Calculated properties

Meep, on r2SCAN with the gap of HSE06 gives Cu2NiSnO4 (#10) a 248 nm extinction ratio as a wire-grid polarizer of 40.6 dB and a transmission of the wire grid at 248 nm of 43 %.
HSEsol predicts that Ga2SbP (P-4m2) has a low-frequency dielectric constant of 13.2.
linear response in PBEsol predicts that La4Ga2Sn5 (P2/m) has a λ of 0.27.
HSE06 gives Li2Cd2O3 (C2/m) a theoretical Eg of 1.64 eV.